- 4H-SiC (space group P63mc), Ti on Si's site, 4H polytype, charge -1, spin 1/2, on the quasi-cubic site of Si, about C1 symmetry, nucleus: Si with 4 C at 1.84 to 1.90 Å, 3.18 Å from the atom with the most spin, the higher in isotropic coupling's size of 2 such: PBEsol on HSE06 geometries (remark: not fully relaxed; sensitive to the k-mesh) net spin on the atom (in its Voronoi cell) 0.023 electrons
- diamond cubic Si (space group Fd-3m), Sn on Si's site next to Zn on Si's site, charge -1, spin 1/2, about C3v symmetry, nucleus: Si with 4 Si at 2.35 to 2.36 Å, 7.67 Å from the atom with the most spin, mean of 3 alike: r2SCAN on HSE06 geometries net spin on the atom (in its Voronoi cell) 0.014 electrons